Simulation summary

At the r²SCAN level, a vanadium atom occupying a gallium lattice site in hexagonal GaP (1 in 18) shows a lattice constant a of 3.847 Å, a lattice constant c of 6.343 Å, a mean distance from the doped site to its 4 nearest neighbours of 2.375 Å and a change in volume per atom of 0.334 %. According to GGA-PBEsol, an iridium atom occupying a tantalum lattice site in M-type GdTaO4 in C2/c (1 in 4) has a lattice constant a of 6.931 Å, a lattice constant b of 10.97 Å, a lattice constant c of 5.051 Å, a mean distance from the doped site to its 4 nearest neighbours of 1.924 Å and a change in volume per atom of -0.143 %.